DFT-LDA run on PdScNS (P4/mmm), with the lattice vectors of ScNiNS finished: DOS near EF (about ±0.2 eV) = 0.232 states/eV per atom, mean Fermi speed = 8.914 10⁵ m/s
PET-OMat-S (machine-learned potential) run on Co2B3 (P6_3/mmc) (remark: without LO-TO splitting) finished: highest phonon wavenumber at q = 0 (without LO–TO splitting) = 684 cm-1